Relaxed structures from a DFT study of Ga on Si's site near the interface of Si3N4 on the polar faces of Al0.25Ga0.75N

They can include metastable forms and reference structures, such as a clean host or a free molecule. Learned potentials proposed many of the starting structures, and made any amorphous part.

A periodic cell (Al20Ga56H21N146Si49, net moment 1 μB), relaxed in r2SCAN:
292
Lattice="11.4786 0 0 -0.4415 11.4701 0 -0.3003 -0.2072 23.7841" pbc="T T T"
H 7.202 10.269 0.008
N 10.152 1.164 0.488
N 9.109 4.343 0.716
N 4.258 11.034 0.741
N 6.929 1.943 0.794
N 3.772 2.683 0.835
N 6.027 4.998 0.822
N 1.586 0.369 0.939
N 0.695 3.451 0.874
N -0.127 6.539 0.856
N 5.181 8.007 0.926
N 2.058 8.844 0.907
N 10.499 9.63 0.885
N 3.03 5.781 1.021
N 8.238 7.336 0.961
N 7.415 10.382 0.992
Ga 8.684 2.446 1.253
Al 9.199 10.929 1.311
Ga 6.485 0.236 1.418
Ga 3.311 0.852 1.421
Al 0.357 1.629 1.369
Ga 5.63 3.149 1.418
Al 0.774 10.146 1.441
Ga 2.512 4.056 1.482
Ga 10.871 4.756 1.51
Ga 7.787 5.529 1.482
Al 4.701 6.241 1.492
Ga 1.706 7.003 1.47
Ga 10.043 7.846 1.477
Ga 3.842 9.299 1.496
Ga 6.923 8.601 1.552
N 9.177 10.91 3.239
N 0.318 1.714 3.289
N 8.742 2.481 3.267
N 6.482 0.173 3.368
N 3.452 0.922 3.374
N 5.618 3.29 3.373
N 2.53 4.019 3.431
N 10.912 4.782 3.404
N 7.783 5.516 3.403
N 4.782 6.303 3.405
N 1.686 7.082 3.444
N 10.036 7.825 3.401
N 3.852 9.295 3.426
N 0.814 10.051 3.353
N 6.898 8.587 3.462
Ga 1.649 0.416 3.93
Ga 10.053 1.211 3.949
Ga 6.954 1.979 3.936
Al 3 5.795 3.949
Ga 3.861 2.719 3.996
Ga 0.768 3.469 4.004
Ga 9.144 4.243 3.997
Al 6.044 5.027 3.992
Ga -0.088 6.569 4.034
Ga 8.266 7.315 4.022
Al 5.17 8.057 4.028
Al 2.095 8.835 4.019
Ga 10.5 9.639 3.966
Ga 7.412 10.408 3.973
Ga 4.303 11.115 4.034
N 1.669 0.444 5.9
N 10.068 1.21 5.902
N 6.959 1.936 5.907
N 3.87 2.728 5.938
N 9.215 4.279 5.937
N 6.076 5.021 5.875
N 2.973 5.819 5.871
N 8.293 7.34 5.949
N 5.161 8.113 5.906
N 2.138 8.838 5.916
N 10.506 9.642 5.91
N 7.392 10.438 5.926
N 0.75 3.519 5.952
N -0.064 6.537 5.979
N 4.343 11.111 5.987
Al 6.521 0.196 6.535
Ga 8.731 2.476 6.524
Ga 5.644 3.239 6.539
Ga 2.547 4.028 6.535
Al 10.954 4.779 6.54
Ga 7.838 5.537 6.52
Ga 4.748 6.302 6.526
Al 1.696 7.076 6.496
Ga 10.079 7.859 6.542
Ga 6.943 8.632 6.518
Al 3.868 9.352 6.531
Ga 3.43 0.944 6.564
Ga 0.358 1.715 6.567
Ga 0.806 10.131 6.556
Ga 9.179 10.905 6.551
N 6.525 0.211 8.439
N 10.979 4.779 8.433
N 1.717 7.087 8.382
N 3.916 9.324 8.417
N 3.413 0.992 8.522
N 0.404 1.692 8.533
N 8.744 2.495 8.462
N 5.623 3.278 8.497
N 2.604 3.996 8.494
N 7.81 5.546 8.451
N 4.82 6.309 8.483
N 10.088 7.905 8.481
N 6.933 8.623 8.459
N 0.835 10.186 8.522
N 9.195 10.913 8.498
Ga 9.185 4.305 9.032
Ga -0.051 6.599 9.015
Ga 8.299 7.353 9.02
Al 5.215 8.084 9.03
Ga 10.075 1.233 9.111
Ga 6.973 1.994 9.095
Al 3.894 2.745 9.098
Ga 0.834 3.507 9.132
Al 6.095 5.026 9.062
Ga 3.015 5.81 9.083
Ga 2.145 8.852 9.096
Ga 7.417 10.405 9.086
Ga 4.3 11.131 9.063
Al 1.709 0.45 9.158
Ga 10.545 9.691 9.177
N -0.015 6.653 10.934
N 8.338 7.38 10.928
N 5.22 8.088 10.915
N 10.07 1.309 11.049
N 3.917 2.756 10.99
N 9.194 4.321 10.952
N 6.128 5.006 10.958
N 2.974 5.851 11.028
N 7.437 10.417 11.046
N 4.272 11.057 11.003
N 1.689 0.463 11.069
N 7.049 1.992 11.065
N 0.829 3.499 11.134
N 2.189 8.814 11.055
N 10.557 9.764 11.186
Ga 10.973 4.874 11.503
Ga 6.473 0.179 11.575
Al 0.357 1.708 11.637
Al 8.795 2.593 11.584
Ga 5.674 3.232 11.623
Ga 7.865 5.621 11.595
Ga 4.786 6.283 11.562
Al 1.676 7.083 11.641
Ga 10.097 7.912 11.576
Ga 6.99 8.605 11.562
Al 3.937 9.278 11.576
Ga 3.473 0.968 11.707
Ga 2.631 4.059 11.746
Ga 9.142 11.038 11.745
Ga 0.943 10.13 11.814
H 0.228 1.477 13.209
H 3.679 1.12 13.274
N 6.146 0.062 13.412
N 8.974 2.982 13.391
N 10.81 5.241 13.413
N 8.089 5.782 13.517
N 5.035 6.147 13.467
N 1.411 7.2 13.508
N 9.997 7.854 13.469
N 7.003 8.31 13.46
N 4.084 8.738 13.523
N 3.054 4.271 13.596
N 5.643 3.173 13.738
N 1.577 9.892 13.732
N 9.075 0.031 13.772
H 0.012 4.578 13.831
H 6.625 3.423 13.911
H 4.29 9.677 13.906
Si 9.191 4.6 13.95
Si 8.416 7.429 14.003
Si 5.511 7.657 14.04
Si -0.201 6.877 14.056
H 0.496 2.676 14.173
Si 4.624 4.68 14.215
Si 2.39 8.417 14.239
H 9.374 11.005 14.332
Si 5.702 1.397 14.449
Si 7.022 11.214 14.449
Si 8.904 1.751 14.559
N 0.607 3.428 14.867
Si 2.23 3.913 15.018
Si 0.883 10.682 15.006
N 7.333 1.406 15.151
N 1.549 0.873 15.321
N 10.671 10.685 15.483
N 9.325 4.357 15.617
N 4.736 0.537 15.735
N 10.169 1.868 15.741
N 3.41 2.786 15.688
N 8.498 7.841 15.716
N -0.355 6.791 15.796
N 5.711 7.684 15.77
N 6.677 10.211 15.761
N 2.83 8.199 15.927
Si 10.729 3.468 15.98
N 4.776 4.876 15.98
N 2.063 5.344 16.045
Si -0.063 0.825 16.127
Si 3.071 1.211 16.079
H 9.124 5.087 16.287
Si 7.09 8.615 16.287
N 1.292 10.121 16.617
Si 9.845 7.536 16.741
Si 4.362 8.035 16.675
Si 5.388 10.961 16.732
Si 0.611 5.755 16.824
Si 4.549 3.376 16.856
H 6.479 2.192 16.973
Si 3.454 5.409 16.996
Si -0.345 10.196 17.095
Si 2.604 9.422 17.27
N 4.333 9.688 17.282
N -0.064 4.176 17.351
N 5.702 2.412 17.604
N 2.689 1.33 17.745
H 6.926 6.164 17.739
N -0.097 0.3 17.833
N 10.394 8.87 17.765
N 9.509 6.377 17.946
N 6.933 0.189 18.022
N 3.43 4.044 18.034
N 3.786 6.829 17.962
N 7.162 8.837 17.982
H 2.081 0.616 18.125
N 0.786 6.682 18.268
Si 2.615 2.725 18.737
Si 8.033 5.895 18.701
Si 7.457 10.416 18.71
N 9.951 2.297 18.929
H 9.011 2.709 18.924
Si 2.232 7.277 18.919
N 2.248 8.995 18.938
Si 5.973 1.318 19.006
Si -0.371 3.58 18.957
Si 10.737 6.427 19.162
Si 10.414 0.676 19.264
N 8.201 4.356 19.256
N 9.071 10.636 19.328
Si 6.657 8.184 19.54
Si 10.235 9.228 19.48
N 1.11 2.859 19.61
N 5 0.024 19.779
N -0.421 4.977 19.925
Si 4.406 6.385 19.885
N 3.623 2.41 20.062
N 5.356 4.967 20.099
N 7.66 6.946 20.079
N 5.04 7.99 20.064
N 6.699 9.833 20.143
N 10.168 7.667 20.234
N 6.266 2.51 20.269
Si 7.041 4.063 20.346
N 2.704 6.298 20.266
N 0.1 9.848 20.333
Si 1.805 10.048 20.318
N 2.169 0.304 20.354
Si 3.769 0.802 20.629
Si 4.795 3.419 20.637
Si 4.866 9.811 20.613
Ga 1.309 5.049 20.739
Si 1.107 1.555 20.889
N 10.999 0.866 21.038
H -0.274 10.559 20.972
Si 8.813 7.384 21.332
N 3.205 9.845 21.432
H 0.911 7.85 21.741
Si 7.324 10.13 21.752
N 8.371 0.327 21.977
N 7.26 4.287 22.1
N 8.306 8.801 22.112
N 5.569 10.186 22.231
N 4.038 0.941 22.321
H 7.557 0.86 22.302
N 1.635 2.401 22.316
N 4.434 3.68 22.301
N 9.435 6.002 22.335
Si 9.819 1.245 22.382
N 10.081 3.03 22.389
N 0.118 7.817 22.376
N 0.688 4.995 22.506
H 5.426 6.136 22.472
Si 8.88 4.358 22.721
Si 4.052 10.816 22.771
Si 3.372 2.414 22.895
Si 0.319 3.401 22.926
Si 5.713 4.735 22.862
Si -0.4 6.261 22.883
H 10.22 9.32 23.646
H 7.943 7.238 23.729
H 4.91 7.837 23.689
H 1.768 8.622 23.67

A periodic cell (Al20Ga56H21N146Si49, charge -1), relaxed in r2SCAN:
292
Lattice="11.4786 0 0 -0.4415 11.4701 0 -0.3003 -0.2072 23.7841" pbc="T T T"
H 7.197 10.271 0.01
N 10.141 1.148 0.501
N 9.121 4.351 0.71
N 4.26 11.03 0.742
N 6.931 1.945 0.805
N 3.764 2.678 0.825
N 6.026 4.996 0.819
N 0.679 3.399 0.898
N -0.128 6.579 0.885
N 5.17 8.004 0.928
N 2.051 8.857 0.922
N 10.494 9.627 0.88
N 1.581 0.358 0.965
N 3.023 5.78 1.045
N 8.23 7.336 0.959
N 7.408 10.377 0.995
Ga 8.695 2.446 1.236
Al 9.189 10.928 1.314
Ga 6.481 0.236 1.413
Ga 3.309 0.851 1.413
Al 0.341 1.606 1.389
Ga 5.62 3.147 1.404
Ga 2.49 4.044 1.461
Ga 10.888 4.757 1.491
Ga 7.79 5.523 1.47
Al 4.7 6.234 1.489
Ga 1.703 7.011 1.477
Ga 10.027 7.848 1.484
Ga 6.914 8.596 1.547
Ga 3.84 9.304 1.501
Al 0.765 10.143 1.458
N 9.171 10.904 3.244
N 0.312 1.7 3.31
N 8.742 2.479 3.266
N 6.48 0.171 3.369
N 3.45 0.918 3.375
N 5.613 3.288 3.367
N 2.526 4.013 3.424
N 10.915 4.782 3.397
N 7.783 5.513 3.398
N 4.783 6.3 3.405
N 10.027 7.826 3.411
N 3.849 9.293 3.432
N 0.805 10.043 3.367
N 1.686 7.083 3.453
N 6.892 8.583 3.461
Ga 1.648 0.41 3.93
Ga 6.953 1.979 3.924
Al 2.999 5.787 3.935
Ga 10.045 1.206 3.953
Ga 3.858 2.717 3.988
Ga 0.765 3.464 3.997
Ga 9.148 4.241 3.986
Al 6.044 5.022 3.985
Ga -0.091 6.566 4.028
Ga 8.259 7.31 4.02
Al 5.166 8.052 4.027
Al 2.093 8.832 4.025
Ga 10.491 9.636 3.974
Ga 7.406 10.403 3.971
Ga 4.302 11.115 4.033
N 1.67 0.439 5.904
N 10.064 1.206 5.907
N 6.958 1.934 5.903
N 3.869 2.724 5.934
N 0.749 3.515 5.949
N 9.216 4.276 5.932
N 6.077 5.017 5.87
N 2.973 5.813 5.865
N 8.291 7.336 5.949
N 5.16 8.109 5.906
N 2.138 8.835 5.921
N 10.503 9.639 5.917
N 7.39 10.434 5.927
N -0.065 6.534 5.977
N 4.343 11.108 5.988
Al 6.521 0.195 6.532
Ga 8.729 2.475 6.52
Ga 5.643 3.235 6.534
Ga 2.546 4.024 6.531
Al 10.954 4.775 6.535
Ga 7.838 5.532 6.516
Ga 4.747 6.296 6.521
Al 1.696 7.071 6.491
Ga 10.078 7.854 6.541
Ga 6.942 8.628 6.517
Al 3.869 9.349 6.53
Ga 3.43 0.942 6.563
Ga 0.357 1.712 6.564
Ga 0.805 10.128 6.558
Ga 9.176 10.901 6.554
N 6.527 0.209 8.437
N 10.981 4.775 8.428
N 7.811 5.541 8.448
N 1.719 7.082 8.378
N 3.918 9.321 8.416
N 3.415 0.99 8.522
N 0.405 1.689 8.53
N 8.745 2.493 8.459
N 5.624 3.275 8.493
N 2.606 3.993 8.491
N 4.821 6.304 8.479
N 10.089 7.901 8.48
N 6.934 8.619 8.458
N 0.835 10.181 8.522
N 9.196 10.91 8.499
Ga 9.187 4.302 9.031
Ga -0.049 6.594 9.014
Ga 8.3 7.348 9.018
Al 5.216 8.079 9.029
Ga 10.076 1.23 9.111
Ga 6.974 1.993 9.094
Al 3.896 2.742 9.098
Ga 0.836 3.504 9.131
Al 6.096 5.023 9.061
Ga 3.017 5.805 9.083
Ga 2.147 8.847 9.094
Ga 7.418 10.402 9.088
Ga 4.303 11.128 9.063
Al 1.71 0.447 9.156
Ga 10.546 9.687 9.179
N 9.199 4.319 10.948
N -0.011 6.648 10.93
N 8.341 7.375 10.925
N 5.222 8.084 10.911
N 10.072 1.307 11.047
N 3.92 2.754 10.989
N 6.131 5.003 10.957
N 2.978 5.847 11.026
N 2.193 8.81 11.049
N 7.441 10.414 11.045
N 4.276 11.054 11.001
N 1.69 0.46 11.064
N 7.053 1.992 11.061
N 0.833 3.496 11.131
N 10.559 9.761 11.185
Ga 10.977 4.87 11.509
Ga 6.479 0.178 11.575
Al 0.36 1.706 11.637
Al 8.799 2.593 11.586
Ga 5.677 3.229 11.628
Ga 7.87 5.616 11.599
Ga 4.789 6.278 11.567
Al 1.679 7.08 11.64
Ga 10.101 7.907 11.576
Ga 6.993 8.6 11.559
Al 3.94 9.274 11.576
Ga 3.473 0.964 11.708
Ga 2.635 4.056 11.754
Ga 0.947 10.126 11.814
Ga 9.145 11.037 11.754
H 0.23 1.478 13.207
H 3.659 1.11 13.268
N 6.164 0.075 13.409
N 8.98 2.985 13.388
N 10.819 5.235 13.414
N 7.007 8.301 13.449
N 8.097 5.774 13.516
N 5.039 6.143 13.469
N 1.415 7.201 13.501
N 10.002 7.846 13.464
N 4.09 8.738 13.514
N 3.056 4.272 13.6
N 5.651 3.175 13.736
N 1.584 9.894 13.718
N 9.089 0.034 13.768
H 0.018 4.572 13.844
H 6.632 3.432 13.907
H 4.294 9.674 13.905
Si 9.202 4.598 13.961
Si 8.42 7.424 14.002
Si 5.515 7.656 14.04
Si -0.194 6.873 14.06
H 0.496 2.684 14.198
Si 4.626 4.678 14.227
Si 2.393 8.418 14.237
H 9.394 11.013 14.335
Si 5.725 1.404 14.456
Si 7.038 11.22 14.45
Si 8.922 1.758 14.562
N 0.611 3.438 14.886
Si 2.235 3.919 15.03
Si 0.89 10.687 14.993
N 7.353 1.412 15.152
N 1.568 0.876 15.306
N 10.678 10.701 15.45
N 9.333 4.359 15.627
N 4.755 0.543 15.719
N 10.184 1.879 15.738
N 3.418 2.784 15.682
N 8.498 7.836 15.706
N -0.349 6.786 15.79
N 5.714 7.691 15.763
N 6.688 10.214 15.755
N 2.833 8.21 15.915
Si 10.738 3.48 16.017
N 4.781 4.87 15.989
N 2.074 5.353 16.046
Si -0.047 0.834 16.116
Si 3.089 1.206 16.071
H 9.129 5.088 16.3
Si 7.097 8.617 16.286
N 1.284 10.112 16.596
Si 9.845 7.527 16.735
Si 4.361 8.04 16.667
Si 5.396 10.965 16.729
Si 0.624 5.765 16.839
Si 4.543 3.37 16.867
H 6.488 2.203 16.992
Si 3.457 5.405 17.012
Si -0.357 10.199 17.07
Si 2.601 9.437 17.27
N 4.334 9.697 17.263
N -0.046 4.194 17.378
N 5.699 2.409 17.611
N 2.738 1.294 17.738
H 6.93 6.166 17.734
N 10.374 8.879 17.727
N -0.1 0.302 17.804
N 9.511 6.35 17.919
N 3.804 6.838 17.943
N 6.926 0.19 18.017
N 3.417 4.028 18.036
N 7.173 8.843 17.977
H 2.099 0.597 18.102
N 0.798 6.724 18.258
Si 2.596 2.694 18.739
Si 8.036 5.895 18.7
Si 7.464 10.427 18.706
N 9.958 2.338 18.94
H 9.018 2.744 18.92
Si 2.255 7.297 18.915
N 2.262 9.013 18.931
Si 5.967 1.313 19.016
Si -0.308 3.598 19.015
Si 10.42 0.71 19.24
Si 10.735 6.442 19.158
N 8.196 4.357 19.258
N 9.071 10.665 19.297
N 1.066 2.675 19.517
Si 6.675 8.186 19.533
Si 10.216 9.231 19.453
N 5.009 0.011 19.79
Si 4.432 6.4 19.878
N -0.33 5.025 19.956
N 5.059 8.005 20.044
N 3.615 2.39 20.065
N 5.358 4.963 20.102
N 7.626 6.919 20.091
N 10.078 7.689 20.144
N 6.715 9.834 20.141
N 2.769 6.349 20.245
N 6.259 2.512 20.272
Si 7.031 4.07 20.344
N 0.072 9.853 20.305
Si 1.782 10.004 20.344
N 2.176 0.258 20.375
Si 3.765 0.779 20.631
Si 4.779 3.416 20.63
Si 4.87 9.795 20.613
Si 1.102 1.521 20.859
H -0.299 10.598 20.906
N 10.985 0.847 21.036
Ga 1.19 5.655 21.028
Si 8.825 7.387 21.306
N 3.215 9.815 21.448
Si 7.33 10.117 21.75
N 8.36 0.312 21.983
N 0.574 7.37 22
N 7.27 4.301 22.101
N 8.32 8.797 22.12
N 5.578 10.166 22.237
N 4.051 0.926 22.324
H 7.544 0.851 22.29
N 1.625 2.332 22.315
N 4.436 3.667 22.303
N 9.475 6.027 22.337
Si 9.808 1.228 22.357
N 10.056 2.996 22.391
H 1.492 7.498 22.424
H 5.412 6.131 22.475
N 0.646 4.891 22.64
Si 8.902 4.374 22.705
Si 4.055 10.798 22.764
Si 3.359 2.397 22.876
Si 0.306 3.312 22.927
Si 5.713 4.728 22.852
Si -0.343 6.261 22.911
H 10.159 9.338 23.639
H 7.95 7.243 23.725
H 4.9 7.839 23.691
H 1.762 8.675 23.685

A periodic cell (Al20Ga56H21N146Si49, charge -2, net moment 1 μB), relaxed in r2SCAN:
292
Lattice="11.4786 0 0 -0.4415 11.4701 0 -0.3003 -0.2072 23.7841" pbc="T T T"
H 7.167 10.263 0.012
N 10.111 1.147 0.507
N 9.075 4.336 0.719
N 4.228 11.028 0.736
N 6.896 1.938 0.817
N 3.732 2.681 0.823
N 5.988 4.996 0.819
N 0.643 3.396 0.902
N 5.132 7.997 0.924
N 2.008 8.826 0.904
N 10.453 9.616 0.888
N 1.55 0.349 0.963
N -0.205 6.551 0.954
N 8.187 7.331 0.977
N 7.376 10.373 0.999
N 2.982 5.768 1.091
Ga 8.661 2.437 1.234
Al 9.157 10.927 1.315
Ga 6.444 0.227 1.41
Ga 3.281 0.848 1.396
Al 0.312 1.6 1.383
Ga 5.587 3.15 1.396
Al 0.74 10.123 1.433
Ga 2.451 4.03 1.47
Ga 10.838 4.731 1.515
Ga 7.749 5.515 1.475
Al 4.664 6.229 1.491
Ga 1.648 6.999 1.475
Ga 9.977 7.846 1.518
Ga 6.871 8.594 1.545
Ga 3.786 9.291 1.468
N 9.144 10.898 3.249
N 0.286 1.69 3.309
N 8.714 2.47 3.271
N 6.452 0.162 3.37
N 3.424 0.91 3.367
N 5.586 3.282 3.368
N 2.496 3.996 3.435
N 10.883 4.762 3.42
N 7.754 5.504 3.406
N 4.759 6.295 3.41
N 9.992 7.823 3.439
N 3.817 9.283 3.416
N 0.778 10.033 3.356
N 1.65 7.071 3.466
N 6.861 8.578 3.463
Ga 1.624 0.399 3.919
Ga 6.924 1.971 3.919
Al 2.97 5.778 3.921
Ga 10.019 1.2 3.953
Ga 3.833 2.705 3.986
Ga 0.738 3.45 4.006
Ga 9.115 4.23 3.996
Al 6.016 5.014 3.988
Ga -0.122 6.554 4.033
Ga 8.223 7.303 4.027
Al 5.134 8.049 4.021
Al 2.065 8.821 4.015
Ga 10.469 9.634 3.977
Ga 7.379 10.396 3.97
Ga 4.272 11.101 4.022
N 1.652 0.43 5.899
N 10.047 1.198 5.91
N 6.939 1.926 5.903
N 3.852 2.714 5.936
N 9.194 4.267 5.942
N 6.056 5.009 5.873
N 2.954 5.803 5.862
N 5.138 8.103 5.903
N 2.119 8.829 5.917
N 10.486 9.634 5.921
N 7.372 10.427 5.927
N 0.73 3.504 5.958
N -0.087 6.524 5.984
N 8.268 7.329 5.956
N 4.324 11.099 5.982
Al 6.501 0.187 6.529
Ga 8.71 2.465 6.524
Ga 5.625 3.226 6.535
Ga 2.53 4.016 6.529
Al 10.935 4.765 6.539
Ga 7.817 5.524 6.52
Ga 4.726 6.289 6.518
Al 1.678 7.062 6.485
Ga 10.06 7.847 6.54
Ga 6.92 8.622 6.518
Al 3.849 9.342 6.527
Ga 3.412 0.932 6.562
Ga 0.341 1.701 6.566
Ga 0.79 10.12 6.557
Ga 9.158 10.894 6.555
N 6.516 0.202 8.434
N 10.971 4.766 8.432
N 7.801 5.533 8.449
N 1.711 7.074 8.374
N 3.908 9.314 8.413
N 3.404 0.98 8.522
N 0.396 1.679 8.533
N 8.736 2.484 8.461
N 5.614 3.268 8.494
N 2.597 3.984 8.49
N 4.812 6.298 8.477
N 10.082 7.894 8.48
N 6.924 8.614 8.457
N 0.827 10.173 8.522
N 9.187 10.904 8.5
Ga 9.178 4.294 9.035
Ga -0.055 6.586 9.013
Ga 8.292 7.34 9.016
Al 5.206 8.073 9.028
Ga 10.068 1.223 9.116
Ga 6.965 1.985 9.096
Al 3.887 2.734 9.099
Ga 0.828 3.496 9.134
Al 6.088 5.016 9.063
Ga 3.009 5.798 9.083
Ga 2.139 8.838 9.096
Ga 7.409 10.397 9.088
Ga 4.294 11.119 9.066
Al 1.701 0.436 9.162
Ga 10.539 9.681 9.183
N -0.007 6.64 10.929
N 8.344 7.365 10.918
N 5.223 8.079 10.907
N 3.918 2.744 10.988
N 9.198 4.314 10.95
N 6.132 4.995 10.956
N 2.978 5.839 11.023
N 2.195 8.801 11.048
N 7.442 10.411 11.042
N 4.277 11.047 11.003
N 1.687 0.447 11.068
N 10.072 1.301 11.051
N 7.054 1.985 11.059
N 0.833 3.488 11.131
N 10.56 9.755 11.186
Ga 10.978 4.863 11.514
Ga 6.48 0.172 11.581
Al 0.361 1.699 11.643
Al 8.8 2.588 11.592
Ga 5.675 3.22 11.63
Ga 7.87 5.612 11.609
Ga 4.791 6.274 11.567
Al 1.684 7.072 11.647
Ga 10.103 7.899 11.572
Ga 6.998 8.594 11.553
Al 3.942 9.267 11.585
Ga 3.471 0.955 11.712
Ga 2.636 4.049 11.762
Ga 0.953 10.112 11.832
Ga 9.146 11.03 11.763
H 0.24 1.479 13.213
H 3.648 1.095 13.269
N 6.177 0.077 13.413
N 8.994 2.985 13.39
N 10.832 5.228 13.417
N 7.032 8.303 13.433
N 8.114 5.777 13.523
N 5.057 6.144 13.458
N 1.431 7.186 13.506
N 10.019 7.843 13.454
N 4.107 8.731 13.511
N 3.067 4.274 13.598
N 5.661 3.164 13.716
N 1.604 9.867 13.728
N 9.105 0.033 13.772
H 0.032 4.568 13.85
H 6.642 3.419 13.89
H 4.303 9.663 13.914
Si 9.216 4.596 13.972
Si 8.44 7.432 14.007
Si 5.542 7.658 14.035
Si -0.182 6.87 14.062
H 0.526 2.691 14.219
Si 4.644 4.676 14.216
Si 2.424 8.387 14.263
H 9.407 11.009 14.341
Si 5.735 1.403 14.465
Si 7.052 11.227 14.458
Si 8.941 1.763 14.571
N 0.636 3.447 14.904
Si 2.262 3.933 15.048
Si 0.911 10.656 15.008
N 7.369 1.421 15.149
N 1.587 0.848 15.313
N 10.695 10.689 15.461
N 9.349 4.352 15.635
N 4.766 0.531 15.721
N 10.212 1.879 15.738
N 3.425 2.767 15.671
N 5.763 7.711 15.734
N 8.532 7.861 15.704
N -0.343 6.787 15.783
N 6.709 10.229 15.762
N 2.89 8.154 15.932
Si 10.762 3.485 16.035
N 4.807 4.84 15.951
Si -0.025 0.823 16.119
Si 3.103 1.195 16.078
N 2.116 5.364 16.065
H 9.14 5.081 16.31
Si 7.125 8.632 16.285
N 1.304 10.055 16.595
Si 4.436 7.991 16.71
Si 5.397 10.949 16.742
Si 4.553 3.364 16.847
Si 0.657 5.786 16.838
Si 9.864 7.532 16.753
H 6.501 2.194 16.981
Si 3.521 5.434 17.026
Si -0.333 10.19 17.083
Si 2.621 9.354 17.28
N 4.352 9.672 17.27
N -0.03 4.22 17.386
N 5.712 2.41 17.594
N 2.751 1.303 17.742
H 6.922 6.175 17.719
N -0.079 0.301 17.811
N 10.369 8.899 17.756
N 9.489 6.366 17.931
N 4.097 6.771 17.909
N 6.926 0.201 18.023
N 3.439 4.024 18.017
N 7.184 8.862 17.977
H 2.152 0.585 18.131
N 0.726 6.769 18.214
Si 2.592 2.716 18.727
Si 8.013 5.912 18.696
Si 7.47 10.445 18.711
N 9.959 2.368 18.923
H 9.017 2.773 18.931
Si 5.961 1.336 19.013
Si -0.307 3.642 19.03
N 2.233 9.078 18.95
Si 10.423 0.742 19.23
Si 10.722 6.447 19.172
N 8.18 4.381 19.275
Si 1.789 7.457 19.345
N 9.077 10.694 19.308
N 1.055 2.692 19.498
Si 6.646 8.215 19.53
Si 10.206 9.255 19.484
Si 4.382 6.463 19.692
N 4.995 0.04 19.785
N -0.337 5.048 19.996
N 5.03 8.063 20.029
N 3.579 2.424 20.079
N 5.334 5.007 20.088
N 7.592 6.943 20.087
N 6.715 9.861 20.142
N 2.767 6.333 20.206
N 10.05 7.706 20.172
N 6.218 2.545 20.262
Si 6.977 4.113 20.327
N 2.156 0.302 20.376
N 0.056 9.845 20.421
Si 1.778 10.062 20.359
Si 3.755 0.815 20.63
Si 4.738 3.475 20.612
Si 4.851 9.809 20.601
Si 1.089 1.57 20.852
N 10.976 0.88 21.032
H -0.31 10.642 20.96
Ga 1.19 5.812 21.148
Si 8.772 7.397 21.311
N 3.199 9.862 21.448
H 0.167 8.197 21.739
Si 7.308 10.138 21.751
N 8.344 0.334 21.978
N 7.224 4.3 22.102
N 8.298 8.817 22.135
N 5.562 10.194 22.234
H 7.525 0.879 22.265
N 4.027 0.953 22.328
Si 9.79 1.248 22.346
N 1.596 2.382 22.314
N 4.395 3.7 22.299
N 0.539 7.411 22.256
N 10.023 3.013 22.397
N 9.385 6.034 22.373
H 5.396 6.161 22.485
Si 8.844 4.372 22.709
N 0.584 4.946 22.689
Si 5.676 4.752 22.84
Si 4.034 10.819 22.754
Si 3.333 2.427 22.867
Si 0.272 3.354 22.928
Si -0.451 6.272 22.981
H 10.083 9.316 23.65
H 7.925 7.223 23.743
H 4.865 7.817 23.686
H 1.659 8.474 23.664
